DFT results

Task: estimate the r2SCAN result for W2Ru2CN (Pm).
Answer: mean W-site bond distance (CN = 3) 2.128 Å